Calculated properties

NaBeAlF₆ (#216) by r2SCAN -> average volume per atom 10.0 Å³ per atom